Calculated properties

Formula  System  Theory  Quadrupole coupling eQVzz/h of ²⁷Al [MHz]  Net spin on the atom (in its Voronoi cell) [electrons]
wurtzite aluminum nitride  N–Sc complex (N_i–Sc_Al), charge +2, spin 1/2, about Cs symmetry, nucleus: Al with 4 N at 1.83 to 1.93 Å, 1.93 Å from the atom with the most spin, mean of 2 alike  PBEsol on HSE06 geometries  17.6  0.030
sapphire (alumina)  Co at the Al position (Co_Al), charge -1, spin 3/2, about C3 symmetry, nucleus: Al with 6 O at 1.89 to 1.93 Å, 2.7 Å from the atom with the most spin  DD-PBE0 on HSE06 geometries  1.23  -0.001